First-principles data

r²SCAN+rVV10 predicts that an N atom (in C12H34HfN4; bonded to 2 C and Hf; one of 2 alike) of reacted Hf(NEtMe)4 (turned into C12H34HfN4 (with H2 from the slab, on O)) on α-cristobalite SiO<sub>2</sub>(101) surface with 4.9 single silanol groups per nm² (surface coverage 0.61 nm⁻²) (remark: other products may be lower) has a minimum bond distance r<sub>min</sub>(N–C) of 1.45 angstrom, a length of the longest nitrogen–carbon bond of 1.46 angstrom, a bonded N–Hf distance of 2.01 angstrom and a height h above the top non-H atom of the adsorbate-free slab of 2.5 angstrom.

r²SCAN+rVV10 predicts that an N atom (in C9H17HfN2; bonded to 2 C and Hf, and to Hf of the surface; one of 2 alike) of the adsorbed product of the step HfCp(NMe2)3 → Hf(C5H5)(NMe2)2* + NMe2* on clean m-HfO<sub>2</sub>(-111) (surface coverage 0.76 nm⁻²) (remark: the product may have lower forms) has a minimum bond distance r<sub>min</sub>(N–C) of 1.46 angstrom, a length of the longest nitrogen–carbon bond of 1.47 angstrom, a bonded N–Hf distance of 2.24 angstrom, an adsorbate–surface N–Hf bond length of 2.29 angstrom and a height h above the top non-H atom of the adsorbate-free slab of 1.3 angstrom.

r²SCAN+rVV10 predicts that an N atom (bonded to 2 C and Si, and to Ru of the surface; one of 3 alike) of intact adsorbed SiH(NMe2)3 on bare Ru(0001) surface (surface coverage 0.99 nm⁻²) (remark: at best metastable, as a reacted form is lower) has a minimum bond distance r<sub>min</sub>(N–C) of 1.48 angstrom, a length of the longest nitrogen–carbon bond of 1.49 angstrom, a bonded N–Si distance of 1.80 angstrom, an adsorbate–surface N–Ru bond length of 2.23 angstrom and a height h above the top non-H atom of the adsorbate-free slab of 2.3 angstrom.

r²SCAN+rVV10 predicts that an N atom (in C6H18HfN3; bonded to 2 C and Hf; accepting an H bond from O; one of 3 alike) of the adsorbed product of the step O-H* + Hf(NMe2)4 → O-Hf(NMe2)3* + HNMe2 on surface-hydroxylated bixbyite-structured In<sub>2</sub>O<sub>3</sub>(111) bearing 3.4 bridge-bonded OH per nm² (surface coverage 0.56 nm⁻²) (remark: the product may have lower forms) has a minimum bond distance r<sub>min</sub>(N–C) of 1.46 angstrom, a length of the longest nitrogen–carbon bond of 1.47 angstrom, a bonded N–Hf distance of 2.19 angstrom, a H-bond distance as acceptor, measured to the H on the donor O of 1.61 angstrom and a height h above the top non-H atom of the adsorbate-free slab of 2.0 angstrom.

r²SCAN+rVV10 gives an N atom (in C7H12HfNO; bonded to 2 C and Hf, and to Zr of the surface) of the adsorbed product of the step O-Hf(C5H5)(NMe2)2* + H2O → O-Hf(C5H5)(NMe2)(OH)* + HNMe2 (earlier: HfCp(NMe2)3 binds at O-H and loses NMe2 as HNMe2) on monoclinic ZrO<sub>2</sub>(-111) hydroxylated to 4.5 bridged OH groups/nm² (surface coverage 0.75 nm⁻²) (remark: the product may have lower forms) a minimum bond distance r<sub>min</sub>(N–C) of 1.47 angstrom, a length of the longest nitrogen–carbon bond of 1.48 angstrom, a bonded N–Hf distance of 2.18 angstrom, an adsorbate–surface N–Zr bond length of 2.50 angstrom and a height h above the top non-H atom of the adsorbate-free slab of 1.2 angstrom.

r²SCAN+rVV10 gives an N atom (in C9H24HfN3; bonded to 2 C and Hf; one of 3 alike) of the adsorbed product of the step N-H* + Hf(NEtMe)4 → N-Hf(NEtMe)3* + HNEtMe on Si(100)-(2×1), with one NH2 and one H on each dimer, and every NH2 on the same side of the row (coverage 0.85 per nm²) (remark: the product may have lower forms) a minimum bond distance r<sub>min</sub>(N–C) of 1.45 angstrom, a length of the longest nitrogen–carbon bond of 1.46 angstrom, a bonded N–Hf distance of 2.07 angstrom and a height h above the top non-H atom of the adsorbate-free slab of 1.8 angstrom.

r²SCAN+rVV10 gives an N atom (bonded to 2 C) of gaseous 1,2,4-triazole (isolated molecule) a minimum bond distance r<sub>min</sub>(N–C) of 1.32 angstrom and a length of the longest nitrogen–carbon bond of 1.36 angstrom.

r²SCAN+rVV10 predicts that an N atom (bonded to 2 C and Si, and to Ga of the surface; one of 2 alike) of intact adsorbed SiH(NMe2)3 on bare non-crystalline InGaZnO<sub>4</sub> (surface coverage 0.86 nm⁻²) (remark: one small patch, and a learned potential made the glass; at best metastable, as a reacted form is lower; a bond of the surface opens) has a minimum bond distance r<sub>min</sub>(N–C) of 1.47 angstrom, a length of the longest nitrogen–carbon bond of 1.49 angstrom, a bonded N–Si distance of 1.95 angstrom, an adsorbate–surface N–Ga bond length of 1.97 angstrom and a height h above the top non-H atom of the adsorbate-free slab of -0.1 angstrom.

r²SCAN+rVV10 gives an N atom (bonded to 3 C; one of 2 alike) of intact adsorbed 1,3-dimethylimidazol-2-ylidene on bare, unpassivated (100) TiN (surface coverage 0.86 nm⁻²) a minimum bond distance r<sub>min</sub>(N–C) of 1.37 angstrom, a length of the longest nitrogen–carbon bond of 1.45 angstrom and a height h above the top non-H atom of the adsorbate-free slab of 3.2 angstrom.